At the r²SCAN+U level, SrNi₄O₈ (C2/m) shows a compression modulus of 93 GPa.